* Rh2Ba2Si3Ge3 [#5], -0.75% uniaxial strain along [001]: PET-OMAD-S (machine-learned potential) V/N 19.7 A^3/atom
* MoVSe2Te2 [#187]: r2SCAN+rVV10 V/N 23.2 A^3/atom